First-principles data

## Mg4TeS3 [Cm]
PBEsol results
shear modulus (Hill average): 15.08 GPa
Young's modulus (Hill average): 41.10 GPa
highest zone-centre vibration of the computed cell: 342.8 cm⁻¹
energy of mixing from MgTe and MgS in the P63mc structure: 44.04 meV/atom
Poisson's ratio (Hill average): 0.363
longitudinal speed of sound in a polycrystal: 5.115 km/s

## La3Pd2Si2N3 [I4/mmm], (100) slab, 7.7 Å thick
HSE06 results
work function: 2.79 eV